Task: estimate the r2SCAN result for a pair made of a chlorine interstitial and a substitutional antimony impurity in Si (defect charge 0, C1 point symmetry) (remark: may depend on the cell's size and k-points).
Answer: length of the defect's Cl-Si bond 2.080 angstrom and total spin magnetic moment 0 μB